Simulation summary

With r2SCANh, we obtain for O3 Ra1 Ti1 (Cmcm, No. 63) a theoretical band gap of 4.4 eV.

With r2SCAN+U, we obtain for calcite-type FeBO3 (R-3c) a theoretical band gap of 2.6 eV.

With DFT-r2SCAN, we obtain for Ca1 Na2 O4 Pb1 (C2/m, No. 12) a theoretical band gap of 1.7 eV.

Calculations on magnesium telluromolybdate (P2_12_12, No. 18) with DFT-HSE06 yield a theoretical band gap of 4.2 eV.

Calculations on Ge1 I2 La2 (P-4m2, No. 115) with DFT-HSE06 yield a theoretical band gap of 0.0 eV.

Calculations on Ra2LaTaO6 (C2/m) with DFT-HSE06 yield a theoretical band gap of 5.0 eV.

With DFT-HSE06, we obtain for Pb2PdF6 (Cmce) a theoretical band gap of 3.6 eV.

With DFT-HSE06, we obtain for As1 B2 Bi1 O6 (R3, No. 146) a theoretical band gap of 5.0 eV.